Compound, Symmetry, lab value, Theory, "Calculated direct gap Eg,dir [eV]"
rock salt rubidium fluoride, Fm-3m, "band gap 10.3 eV (rock salt, mostly low-temperature values)", GW (G₀W₀@PBE), 9.115
trigonal InAl2N3, P-3m1, -, GGA-PBEsol, 2.930